Calculated properties

compound & space group & system & experiment & method & formation energy [eV per atom] \\
\hline
trigonal intermetallic Li$_{2}$Pd$_{3}$Cu$_{2}$ & P$\bar{3}$m1, no. 164 & - & - & r²SCAN & -0.24 \\
orthorhombic gallium sulfide Ga$_{2}$S$_{3}$ & C222$_{1}$, no. 20 & no spin & Ga2S3 (Cc): formation enthalpy = -516.3 kJ/mol (298 K) & r²SCAN+rVV10 & -0.80 \\
NdAuAs₂ & #67 & - & - & r²SCAN+rVV10 & -0.87 \\
trigonal Cl1 Ga1 Se1 & P3m1, no. 156 & - & - & r²SCAN & -1.01 \\
orthorhombic B4 O7 Rb2 & Fdd2, no. 43 & - & - & r²SCAN+rVV10 & -2.54 \\
tetragonal yttrium zinc hydride YZnH & P4/nmm, no. 129 & - & - & GGA-PBEsol & -0.35 \\
cubic titanium tantalum carbide Ti$_{3}$TaC$_{4}$ & Pm$\bar{3}$m, no. 221 & - & - & r²SCAN & -0.96 \\
trigonal potassium silver gold selenide K$_{3}$Ag$_{2}$Au$_{2}$Se$_{2}$ & P$\bar{3}$m1, no. 164 & - & - & r²SCAN & -0.63 \\
rhombohedral I2 Te5 & R$\bar{3}$m, no. 166 & - & - & vdW-DF-cx & 0.00 \\
tetragonal lithium cobalt germanide LiCoGe & P4/nmm, no. 129 & - & - & r²SCAN & -0.23 \\
ZrPO3N & Ima2 & - & - & r²SCAN+D4 & -2.64 \\
monoclinic Br1 I3 K2 & C2/m, no. 12 & - & - & r²SCAN+rVV10 & -1.17 \\
rhombohedral hafnium niobium tin carbide HfNb$_{4}$SnC$_{4}$ & R3m, no. 160 & - & - & GGA-PBEsol & -0.69 \\
tetragonal intermetallic BaMgGa & P4/nmm, no. 129 & - & - & r²SCAN & -0.37 \\
LiBi & P4/mmm & - & - & r²SCAN+rVV10 & -0.41 \\
orthorhombic cesium selenide Cs$_{2}$Se$_{3}$ & Cmc2$_{1}$, no. 36 & - & - & r²SCAN+rVV10 & -1.01 \\
monoclinic sodium cobalt scandium oxide Na$_{2}$CoScO$_{4}$ & P2/m, no. 10 & - & - & r²SCAN+rVV10 & -2.33 \\
PbBI5 & P4/n & - & - & r²SCAN+rVV10 & -0.28 \\
trigonal Nb1 Se1 Te1 & P3m1, no. 156 & - & - & vdW-DF3-opt2 & -0.63 \\
orthorhombic intermetallic ThPdGa$_{2}$ & Cmcm, no. 63 & - & - & r²SCAN & -0.77 \\
cubic intermetallic LiYZn$_{2}$ & Fm$\bar{3}$m, no. 225 & - & - & GGA-PBEsol & -0.25 \\
NdAgSb2 & P4/nmm & - & - & r²SCAN+rVV10 & -0.80 \\
LiMgCdIn & F-43m & - & - & GGA-PBEsol & -0.20 \\
cubic Ba2 O6 Po1 Ti1 & Fm$\bar{3}$m, no. 225 & - & - & r²SCAN+rVV10 & -2.74 \\